Simulation summary

Q: What does HSE06 give for Rh at the Si position in zinc blende silicon carbide (3C polytype, charge 0, spin 1/2, about C3v symmetry, nucleus: Si with 4 C at 1.86 to 1.89 Å, 3.12 Å from the atom with the most spin, mean of 3 alike) (remark: the isotropic part lacks core polarization)?
A: The smallest-magnitude principal value of the ²⁹Si hyperfine tensor is -12.7 MHz, the intermediate-magnitude principal value of the ²⁹Si hyperfine tensor is -13.4 MHz and the ²⁹Si principal hyperfine coupling constant of largest magnitude is -17.1 MHz.

Task: estimate the HSE06 result for a Ca interstitial in diamond cubic silicon (charge 0, spin 1, about C3v symmetry, nucleus: Si with 4 Si at 2.34 to 2.49 Å and 1 Ca at 2.82 Å, 2.82 Å from the atom with the most spin, mean of 3 alike) (remark: probably depends on the cell's size; the isotropic part lacks core polarization).
Answer: smallest-magnitude principal value of the ²⁹Si hyperfine tensor 0.36 MHz, intermediate-magnitude principal value of the ²⁹Si hyperfine tensor 2.47 MHz and ²⁹Si principal hyperfine coupling constant of largest magnitude 3.64 MHz